Simulation summary

PET-OMat-S+D3(BJ) (machine-learned potential) run on In2GaAlSb3As (P1) finished: bulk modulus = 50 GPa